r²SCAN ΔSCF on r²SCAN+rVV10 geometries predicts that a surface Hf atom (bonded to 6 O, and to N of the adsorbate; 1.8 Å below the adsorbate-free surface's top heavy atom; one of 2 alike) beside the adsorbed product of the step O-H* + Sb(NMe2)3 → O-Sb(NMe2)2* + HNMe2 on hydroxylated m-HfO2(-111) with terminal and bridging OH coverages of 2.3 and 2.3 nm⁻² (surface coverage 0.76 nm⁻²) (remark: its lab check passed, but had no case like this; the product may have lower forms; less sure for a transition metal in a compound) has a Hf 4f7/2 initial-state shift vs. the substrate line of -0.01 eV.